{"compound": "individual Zn atom on an uncovered NiAl(110) substrate", "method": "transition-state theory on rev-vdW-DF2 with r2SCAN+rVV10's prefactor", "remark": "the same calculation in r2SCAN+rVV10 missed its lab check on barriers", "hopping rate per path in the easiest direction at 25 °C [s⁻¹]": 2e+08, "hopping rate per path in the easiest direction at 100 °C [s⁻¹]": 1.6e+09, "hopping rate per path in the easiest direction at 250 °C [s⁻¹]": 1.6e+10, "hopping rate per path in the easiest direction at 400 °C [s⁻¹]": 6e+10}
{"compound": "one Ge adatom on bare α-quartz SiO2(0001) with a siloxane-closed (Si–O–Si) termination", "method": "transition-state theory on rev-vdW-DF2 with r2SCAN+rVV10's prefactor", "remark": "the same calculation in r2SCAN+rVV10 missed its lab check on barriers", "hopping rate per path in the easiest direction at 25 °C [s⁻¹]": 7e+09, "hopping rate per path in the easiest direction at 100 °C [s⁻¹]": 2.3e+10, "hopping rate per path in the easiest direction at 250 °C [s⁻¹]": 9e+10}
{"compound": "lone Co adatom on 3% biaxially compressed Au(111)", "method": "transition-state theory on PBEsol with r2SCAN+rVV10's prefactor", "remark": "not checked against measurements; only a scale, as the barrier is under 3 kT", "hopping rate per path in the easiest direction at 100 °C [s⁻¹]": 2.2e+11, "hopping rate per path in the easiest direction at 250 °C [s⁻¹]": 4.3e+11, "hopping rate per path in the easiest direction at 400 °C [s⁻¹]": 6.4e+11}
{"compound": "a single Cu adatom on Pt(111) under 3% of biaxial compression", "method": "transition-state theory on r2SCAN+rVV10", "remark": "not checked against measurements; the program warned about an electronic state", "hopping rate per path in the easiest direction at 25 °C [s⁻¹]": 5e+09, "hopping rate per path in the easiest direction at 100 °C [s⁻¹]": 1.7e+10, "hopping rate per path in the easiest direction at 250 °C [s⁻¹]": 7.2e+10}